tetragonal CuLaMnP2 (space group #119)
functional: DFT (r2SCAN)
elastic constant (C11): 181 GPa
elastic constant (C12): 44.1 GPa
elastic constant (C13): 65.7 GPa
elastic constant (C33): 109 GPa
elastic constant (C44): 33.6 GPa
elastic constant (C66): 50.8 GPa

orthorhombic Al2Fe3Si4 (space group #63)
functional: DFT (r2SCAN)
elastic constant (C44): 103 GPa
elastic constant (C55): 125 GPa
elastic constant (C66): 117 GPa

orthorhombic Al4Pt4Y3 (space group #71)
functional: DFT (r2SCAN)
elastic constant (C11): 198 GPa
elastic constant (C12): 111 GPa
elastic constant (C13): 100 GPa
elastic constant (C22): 164 GPa
elastic constant (C23): 87.4 GPa
elastic constant (C33): 187 GPa

tetragonal AgLaYZn (space group #99)
functional: DFT (r2SCAN)
elastic constant (C11): 85.2 GPa
elastic constant (C12): 43.3 GPa
elastic constant (C13): 48.9 GPa
elastic constant (C33): 84.0 GPa
elastic constant (C44): 29.5 GPa
elastic constant (C66): 39.1 GPa